Relaxed structures from a DFT study of Si3Ge (P-4m2) with Te on 0.694% of the Si sites (2.5×10²⁰ cm⁻³); ordered alloy, periodic array of neutral dopants, site beside 2 Si and 2 Ge, at the undoped r2SCAN lattice

They can include metastable forms, forms that only their symmetry keeps from distorting, and reference structures, such as a clean host or a free molecule. Many lattices were held, and may come from another functional.

A doped cell (48 Ge, 143 Si and 1 Te atoms), relaxed in r2SCAN on the undoped crystal's lattice:
192
Lattice="15.5421 0 0 0 15.5421 0 0 0 16.4779" pbc="T T T"
Ge 7.775 3.892 0.001
Ge 11.652 3.892 0.001
Ge 7.773 7.773 -0.001
Ge 11.655 7.773 -0.001
Ge 7.773 11.654 -0.001
Ge 11.655 11.654 -0.001
Ge 7.775 15.536 0.001
Ge 11.652 15.536 0.001
Si 4.132 1.943 1.245
Si 15.295 1.943 1.245
Si 7.792 1.943 1.394
Si 11.635 1.943 1.394
Si 3.9 5.843 1.405
Si 7.776 5.833 1.403
Si 11.651 5.833 1.403
Si 15.528 5.843 1.405
Si 3.888 9.714 1.407
Si 7.772 9.714 1.404
Si 11.656 9.714 1.404
Si 15.54 9.714 1.407
Si 3.9 13.584 1.405
Si 7.776 13.595 1.403
Si 11.651 13.595 1.403
Si 15.528 13.584 1.405
Te 1.943 1.943 2.746
Si 9.714 1.943 2.749
Si 5.838 5.838 2.746
Si 9.714 5.831 2.748
Si 13.589 5.838 2.746
Si 1.943 5.889 2.718
Si 1.943 9.714 2.744
Si 5.831 9.714 2.745
Si 9.714 9.714 2.746
Si 13.597 9.714 2.745
Si 1.943 13.539 2.718
Si 5.838 13.589 2.746
Si 9.714 13.597 2.748
Si 13.589 13.589 2.746
Si 5.889 1.943 2.774
Si 13.539 1.943 2.774
Si 5.843 3.9 4.087
Si 9.714 3.888 4.086
Si 13.584 3.9 4.087
Si 1.943 7.792 4.099
Si 5.833 7.776 4.09
Si 9.714 7.772 4.088
Si 13.595 7.776 4.09
Si 1.943 11.635 4.099
Si 5.833 11.651 4.09
Si 9.714 11.656 4.088
Si 13.595 11.651 4.09
Si 5.843 15.528 4.087
Si 9.714 15.54 4.086
Si 13.584 15.528 4.087
Si 1.943 4.132 4.248
Si 1.943 15.295 4.248
Ge 3.932 3.898 5.531
Ge 7.78 3.889 5.499
Ge 11.648 3.889 5.499
Ge 15.495 3.898 5.531
Ge 3.892 7.775 5.492
Ge 7.773 7.773 5.493
Ge 11.654 7.773 5.493
Ge 15.536 7.775 5.492
Ge 3.892 11.652 5.492
Ge 7.773 11.655 5.493
Ge 11.654 11.655 5.493
Ge 15.536 11.652 5.492
Ge 3.932 15.53 5.531
Ge 7.78 15.539 5.499
Ge 11.648 15.539 5.499
Ge 15.495 15.53 5.531
Si 0.002 1.943 6.915
Si 3.884 1.943 6.915
Si 7.774 1.943 6.896
Si 11.654 1.943 6.896
Si 3.894 5.849 6.917
Si 7.773 5.833 6.9
Si 11.655 5.833 6.9
Si 15.534 5.849 6.917
Si 3.889 9.714 6.9
Si 7.771 9.714 6.897
Si 11.657 9.714 6.897
Si 15.538 9.714 6.9
Si 3.894 13.579 6.917
Si 7.773 13.594 6.9
Si 11.655 13.594 6.9
Si 15.534 13.579 6.917
Si 5.836 1.943 8.244
Si 9.714 1.943 8.241
Si 13.591 1.943 8.244
Si 1.943 5.831 8.245
Si 9.714 5.831 8.24
Si 1.943 9.714 8.235
Si 5.832 9.714 8.242
Si 9.714 9.714 8.233
Si 13.596 9.714 8.242
Si 1.943 13.597 8.245
Si 9.714 13.596 8.24
Si 1.943 1.943 8.254
Si 5.839 5.836 8.251
Si 13.589 5.836 8.251
Si 5.839 13.591 8.251
Si 13.589 13.591 8.251
Si 9.714 -0.001 9.578
Si 1.943 3.89 9.587
Si 5.832 3.888 9.583
Si 9.714 3.887 9.578
Si 13.596 3.888 9.583
Si 1.943 7.776 9.583
Si 5.834 7.777 9.589
Si 9.714 7.776 9.576
Si 13.594 7.777 9.589
Si 1.943 11.651 9.583
Si 5.834 11.651 9.589
Si 9.714 11.651 9.576
Si 13.594 11.651 9.589
Si 1.943 15.537 9.587
Si 5.832 15.54 9.583
Si 13.596 15.54 9.583
Ge 7.775 0 10.986
Ge 11.653 0 10.986
Ge 3.889 3.889 10.985
Ge 7.775 3.886 10.986
Ge 11.653 3.886 10.986
Ge 15.539 3.889 10.985
Ge 0 7.775 10.985
Ge 3.886 7.775 10.985
Ge 7.779 7.779 10.985
Ge 11.649 7.779 10.985
Ge 7.779 11.649 10.985
Ge 11.649 11.649 10.985
Ge 0 11.653 10.985
Ge 3.886 11.653 10.985
Ge 3.889 15.539 10.985
Ge 15.539 15.539 10.985
Si 3.89 1.943 12.383
Si 7.776 1.943 12.388
Si 11.651 1.943 12.388
Si 15.537 1.943 12.383
Si 3.888 5.832 12.387
Si 7.777 5.834 12.382
Si 11.651 5.834 12.382
Si 15.54 5.832 12.387
Si -0.001 9.714 12.392
Si 3.887 9.714 12.392
Si 7.776 9.714 12.395
Si 11.651 9.714 12.395
Si 3.888 13.596 12.387
Si 7.777 13.594 12.382
Si 11.651 13.594 12.382
Si 15.54 13.596 12.387
Si 1.943 1.943 13.716
Si 5.831 1.943 13.725
Si 9.714 1.943 13.736
Si 13.597 1.943 13.725
Si 1.943 5.836 13.727
Si 5.836 5.839 13.72
Si 9.714 5.832 13.729
Si 13.591 5.839 13.72
Si 1.943 9.714 13.729
Si 5.831 9.714 13.731
Si 9.714 9.714 13.738
Si 13.596 9.714 13.731
Si 1.943 13.591 13.727
Si 5.836 13.589 13.72
Si 9.714 13.596 13.729
Si 13.591 13.589 13.72
Si 1.943 0.002 15.056
Si 1.943 3.884 15.056
Si 5.849 3.894 15.053
Si 9.714 3.889 15.07
Si 13.579 3.894 15.053
Si 1.943 7.774 15.074
Si 5.833 7.773 15.071
Si 9.714 7.771 15.074
Si 13.594 7.773 15.071
Si 1.943 11.654 15.074
Si 5.833 11.655 15.071
Si 9.714 11.657 15.074
Si 13.594 11.655 15.071
Si 5.849 15.534 15.053
Si 9.714 15.538 15.07
Si 13.579 15.534 15.053
Ge 3.898 3.932 16.44
Ge 15.53 3.932 16.44
Ge 3.898 15.495 16.44
Ge 15.53 15.495 16.44
Ge 3.889 7.78 16.471
Ge 15.539 7.78 16.471
Ge 3.889 11.648 16.471
Ge 15.539 11.648 16.471

A doped cell (48 Ge, 143 Si and 1 Te atoms), relaxed in r2SCAN on the undoped crystal's lattice:
192
Lattice="15.5421 0 0 0 15.5421 0 0 0 16.4779" pbc="T T T"
Ge 3.898 3.898 0.001
Ge 7.771 3.888 0
Ge 11.644 3.898 0.001
Ge 3.888 7.775 0
Ge 7.771 7.772 -0.001
Ge 11.654 7.775 0
Ge 3.888 11.653 0
Ge 7.771 11.655 -0.001
Ge 11.654 11.653 0
Ge 3.898 15.53 0.001
Ge 7.771 15.54 0
Ge 11.644 15.53 0.001
Te 0 1.943 1.404
Si 3.94 1.943 1.382
Si 7.771 1.943 1.401
Si 11.602 1.943 1.382
Si 3.894 5.837 1.405
Si 7.771 5.831 1.402
Si 11.648 5.837 1.405
Si 0 5.884 1.435
Si 0 9.714 1.41
Si 3.886 9.714 1.406
Si 7.771 9.714 1.404
Si 11.656 9.714 1.406
Si 0 13.543 1.435
Si 3.894 13.591 1.405
Si 7.771 13.597 1.402
Si 11.648 13.591 1.405
Si 1.957 5.838 2.749
Si 5.832 5.831 2.748
Si 9.71 5.831 2.748
Si 13.585 5.838 2.749
Si 1.945 9.714 2.747
Si 5.828 9.714 2.746
Si 9.714 9.714 2.746
Si 13.597 9.714 2.747
Si 1.957 13.589 2.749
Si 5.832 13.596 2.748
Si 9.71 13.596 2.748
Si 13.585 13.589 2.749
Si 5.847 1.943 2.756
Si 9.695 1.943 2.756
Si 2.179 1.943 2.91
Si 13.363 1.943 2.91
Si 1.959 3.925 4.129
Si 5.831 3.891 4.089
Si 9.711 3.891 4.089
Si 13.583 3.925 4.129
Si 1.946 7.777 4.095
Si 5.829 7.773 4.088
Si 9.714 7.773 4.088
Si 13.596 7.777 4.095
Si 1.946 11.651 4.095
Si 5.829 11.655 4.088
Si 9.714 11.655 4.088
Si 13.596 11.651 4.095
Si 1.959 15.503 4.129
Si 5.831 15.537 4.089
Si 9.711 15.537 4.089
Si 13.583 15.503 4.129
Ge 0 0 5.509
Ge 0 3.885 5.509
Ge 3.907 3.897 5.518
Ge 7.771 3.89 5.495
Ge 11.635 3.897 5.518
Ge 0 7.773 5.491
Ge 3.89 7.773 5.497
Ge 7.771 7.771 5.489
Ge 11.652 7.773 5.497
Ge 0 11.655 5.491
Ge 3.89 11.654 5.497
Ge 7.771 11.657 5.489
Ge 11.652 11.654 5.497
Ge 3.907 15.531 5.518
Ge 7.771 15.537 5.495
Ge 11.635 15.531 5.518
Si 0 1.943 6.91
Si 3.889 1.943 6.905
Si 7.771 1.943 6.892
Si 11.653 1.943 6.905
Si 0 5.836 6.903
Si 3.894 5.842 6.914
Si 7.771 5.834 6.898
Si 11.648 5.842 6.914
Si 0 9.714 6.898
Si 3.888 9.714 6.9
Si 7.771 9.714 6.887
Si 11.654 9.714 6.9
Si 0 13.591 6.903
Si 3.894 13.585 6.914
Si 7.771 13.594 6.898
Si 11.648 13.585 6.914
Si 1.946 1.943 8.244
Si 5.834 1.943 8.241
Si 9.708 1.943 8.241
Si 13.596 1.943 8.244
Si 1.944 5.833 8.243
Si 5.836 5.835 8.248
Si 9.706 5.835 8.248
Si 13.598 5.833 8.243
Si 1.942 9.714 8.237
Si 5.836 9.714 8.233
Si 9.706 9.714 8.233
Si 13.6 9.714 8.237
Si 1.944 13.595 8.243
Si 5.836 13.593 8.248
Si 9.706 13.593 8.248
Si 13.598 13.595 8.243
Si 5.834 -0.001 9.581
Si 9.708 -0.001 9.581
Si 1.945 3.888 9.58
Si 5.834 3.887 9.581
Si 9.708 3.887 9.581
Si 13.597 3.888 9.58
Si 1.942 7.775 9.582
Si 5.839 7.779 9.582
Si 9.704 7.779 9.582
Si 13.6 7.775 9.582
Si 5.839 11.648 9.582
Si 9.704 11.648 9.582
Si 1.942 11.653 9.582
Si 13.6 11.653 9.582
Si 1.945 15.539 9.58
Si 13.597 15.539 9.58
Ge 7.771 -0.001 10.991
Ge 0 3.89 10.978
Ge 3.89 3.888 10.979
Ge 7.771 3.886 10.991
Ge 11.652 3.888 10.979
Ge 0 7.777 10.987
Ge 3.892 7.778 10.973
Ge 7.771 7.777 10.995
Ge 11.651 7.778 10.973
Ge 3.892 11.649 10.973
Ge 11.651 11.649 10.973
Ge 0 11.651 10.987
Ge 7.771 11.651 10.995
Ge 0 15.537 10.978
Ge 3.89 15.539 10.979
Ge 11.652 15.539 10.979
Si 0 1.943 12.373
Si 3.895 1.943 12.379
Si 7.771 1.943 12.39
Si 11.647 1.943 12.379
Si 0 5.83 12.384
Si 3.898 5.838 12.372
Si 7.771 5.83 12.391
Si 11.644 5.838 12.372
Si 0 9.714 12.397
Si 3.89 9.714 12.385
Si 7.771 9.714 12.4
Si 11.652 9.714 12.385
Si 0 13.598 12.384
Si 3.898 13.59 12.372
Si 7.771 13.597 12.391
Si 11.644 13.59 12.372
Si 1.944 1.943 13.709
Si 5.829 1.943 13.732
Si 9.713 1.943 13.732
Si 13.598 1.943 13.709
Si 1.954 5.849 13.708
Si 5.829 5.833 13.729
Si 9.713 5.833 13.729
Si 13.588 5.849 13.708
Si 1.948 9.714 13.728
Si 5.827 9.714 13.734
Si 9.715 9.714 13.734
Si 13.594 9.714 13.728
Si 1.954 13.579 13.708
Si 5.829 13.595 13.729
Si 9.713 13.595 13.729
Si 13.588 13.579 13.708
Si 1.996 3.898 15.026
Si 13.546 3.898 15.026
Si 1.996 15.53 15.026
Si 13.546 15.53 15.026
Si 5.835 3.888 15.067
Si 9.707 3.888 15.067
Si 1.949 7.774 15.073
Si 5.829 7.772 15.074
Si 9.713 7.772 15.074
Si 13.593 7.774 15.073
Si 1.949 11.653 15.073
Si 5.829 11.655 15.074
Si 9.713 11.655 15.074
Si 13.593 11.653 15.073
Si 5.835 15.539 15.067
Si 9.707 15.539 15.067
Ge 0 4.152 16.291
Ge 0 15.276 16.291
Ge 0 7.79 16.467
Ge 0 11.638 16.467
